At the RPBE at r²SCAN's lattice level, a complex of Ga-site Be and Ga-site Fe in monoclinic gallium oxide (defect charge 0, Ga_6c and Ga_4c sites, C1 point symmetry) shows a mean distance from Be to 3 O neighbours (for the defect's Be) of 1.618 Å.